Computed values

Q: What does r2SCAN+rVV10 give for a slab model of the antipolar orthorhombic Pbca ZrO2 (210) surface (free-standing, 7 cation layers) (Miller indices referred to a 10.1 × 5.3 × 5.1 Å cell, clean surface) (remark: not checked against measurements)?
A: The diagonal component of the surface stress tensor along the 5.08 Å cell edge (tension positive) is -1.74 N/m, the diagonal component of the surface stress tensor perpendicular to the 5.08 Å lattice vector (tension taken as positive) is 3.54 N/m and the absolute in-plane shear surface stress parallel to the 5.08 Å cell edge is 0.00 N/m.